At the LAK ΔSCF on r2SCAN geometries level, an Al atom (bonded to 1 F at 1.90 Å and 8 Ti at 2.65 to 3.16 Å; bonded to the added F; 4.1 Å into the electrode from the electrode's outer plane) at interstitial F (4.1 Å into the electrode from the electrode's outer plane) in a stack of m-HfO2(001) between two Ti3AlC(001) contacts (remark: atoms' shifts narrowly missed their lab check; one small model of the interface; the stack's own moments are left out) shows an Al 2p CEBE (zero at E_F, scale calibrated to one measured line) of 72.84 eV.